First-principles data

## SrRuO2S [P4/mmm]
WC results
density of states within about 0.2 eV of the Fermi level: 0.693 states/eV per atom
spin polarisation near the Fermi level: 18.46 %

## YRu3Si2 [P6/mmm]
DFT-PBE results
density of states within about 0.2 eV of the Fermi level: 0.921 states/eV per atom